DFT results

MgHgSi2P4 (space group I-4), carriers: both | PBEsol, with HSE06's band energies | ambipolar mobility μa: 112 cm²/(V s)
BSb (space group F-43m), carriers: both | PBEsol, with HSE06's band energies | ambipolar mobility μa: 758 cm²/(V s)